DFT results

| Formula | Symmetry | Case | Method | Result |
|---|---|---|---|---|
| güggenite (MgCu₂O₃) | - | (010) slab, film thickness 4.7 Å | r2SCAN | D(E) averaged from about 0.2 eV below to about 0.2 eV above EF 0.937 states/eV per atom |
| ordered HfSe₀.₅Te₁.₅ | Pm | - | r2SCAN | D(E) averaged from about 0.2 eV below to about 0.2 eV above EF 0.105 states/eV per atom |
| Au₃Sn₂Ge₂ | C2/m | - | HSE06 | D(E) averaged from about 0.2 eV below to about 0.2 eV above EF 0.279 states/eV per atom |
| Mn₂Ag₂AlS₆ (110) surface | C2/m | film thickness 9.7 Å | PBEsol | D(E) averaged from about 0.2 eV below to about 0.2 eV above EF 0.448 states/eV per atom; degree of spin polarisation around EF -11.31 %; maximum local spin moment 3.002 Bohr magnetons |
| Sr3NiAu | C2/m | - | r2SCAN+rVV10 | D(E) averaged from about 0.2 eV below to about 0.2 eV above EF 0.874 states/eV per atom |
| Fe₃Ir₈ (100) surface | C2/m | film thickness 4.1 Å | PBEsol | D(E) averaged from about 0.2 eV below to about 0.2 eV above EF 1.508 states/eV per atom; degree of spin polarisation around EF 5.67 %; maximum local spin moment 2.605 Bohr magnetons |
| Au₄Al (001) surface | I4/m | film thickness 9.5 Å | r2SCAN+SOC | D(E) averaged from about 0.2 eV below to about 0.2 eV above EF 0.340 states/eV per atom |
| Nb₆Mo (100) surface | C2/m | film thickness 10.2 Å | PBEsol | D(E) averaged from about 0.2 eV below to about 0.2 eV above EF 1.226 states/eV per atom |
| LaRhAgGa₂ | P4/nmm | - | PBEsol | D(E) averaged from about 0.2 eV below to about 0.2 eV above EF 0.567 states/eV per atom |
| ordered NbNiGe₀.₅Si₀.₅ (010) surface | Pmc2₁ | film thickness 21.3 Å | HSE06 | D(E) averaged from about 0.2 eV below to about 0.2 eV above EF 0.490 states/eV per atom |
| Pd₃In (311) surface | Pm3̄m | film thickness 6.0 Å | r2SCAN+SOC | D(E) averaged from about 0.2 eV below to about 0.2 eV above EF 0.566 states/eV per atom |
| Ca₃YZr₂N₆ (010) surface | C2/m | film thickness 10.0 Å | PBEsol | D(E) averaged from about 0.2 eV below to about 0.2 eV above EF 0.641 states/eV per atom |
| Ta₃Pd (100) surface | Cmmm | film thickness 6.9 Å | r2SCAN | D(E) averaged from about 0.2 eV below to about 0.2 eV above EF 1.081 states/eV per atom |
| SrRuPF (100) surface | P4/nmm | film thickness 8.0 Å | PBEsol | D(E) averaged from about 0.2 eV below to about 0.2 eV above EF 0.346 states/eV per atom |
| BaMgZn2Ga2 | P-3m1 | - | PBEsol | D(E) averaged from about 0.2 eV below to about 0.2 eV above EF 0.432 states/eV per atom; GH 33.31 GPa; Hill-averaged Young's modulus 82.42 GPa; elastic stiffness coefficient c11 111.7 GPa; elastic stiffness coefficient c12 32.94 GPa; elastic stiffness coefficient c13 25.92 GPa |
| Co₃Ni (111) surface | Pm3̄m | film thickness 10.0 Å | LDA | D(E) averaged from about 0.2 eV below to about 0.2 eV above EF 1.163 states/eV per atom; maximum local spin moment 1.645 Bohr magnetons |